Calculated properties

compound  symmetry  functional  band gap Eg including spin-orbit coupling (r2SCAN) [eV]  observed
triclinic C10H15CaNO9P2  No. 2  r²SCAN+SOC  3.77  -
monoclinic AgTl2K3Cl6  No. 12  r²SCAN+SOC  3.76  -
C4H18B12  C2/c  r²SCAN+SOC  4.31  -
SnS2  R-3m  r²SCAN+SOC  1.41  SnS2 (hexagonal, P-3m1): band gap = 2.22 eV (300 K)
monoclinic Au3Rb3Cl8  No. 15  r²SCAN+SOC  0.52  -
C12H18N4O6  P21/c  r²SCAN+SOC  2.42  -
Mg4SnN4  P-1  r²SCAN+SOC  1.17  -
tetragonal Bi2Ba4O  No. 139  r²SCAN+SOC  0.36  -